When LaRh3Si2 (Imma) is calculated with r2SCAN meta-GGA, the volume is 16.4 Å³ per atom.
We ran r2SCAN+rVV10 on orthorhombic perovskite BaZrS3 and found that its energy of formation is -2.16 eV per atom.
We ran r2SCAN, initial state alone on Cu9Si (Cmmm) (element: Cu) and found that its mean initial-state estimate of the Cu 2p3/2 binding energy is 933.00 eV and its range of the initial-state estimates of Cu 2p3/2 over the sites is 0.61 eV.
When Ag2InBS4 (I-4) is calculated with HSE06 hybrid DFT, the calculated least direct gap is 2.39 eV and the calculated band gap with spin-orbit coupling is 2.13 eV.